crystal  case  theory  remark  result
amorphous InGaZnO4  In atom (bonded to 5 O at 2.08 to 2.28 Å), defect-free, quenched sample 5  r²SCAN  such values missed their lab check, which had only other elements; a learned potential made the glass  nuclear quadrupole interaction constant C_Q(¹¹⁵In) 114 MHz; electric-field-gradient (EFG) asymmetry η 0.50
atomic F adsorbed on α-quartz SiO2(0001) with 9.7 F per nm²  coverage 0.70 per nm²  RPBE-D3//r²SCAN+rVV10  not checked against measurements; a bond of the surface opens  E_ad (negative values indicate attraction to the surface) -0.92 eV; adsorption energy referenced to half a gas-phase F2 molecule 0.06 eV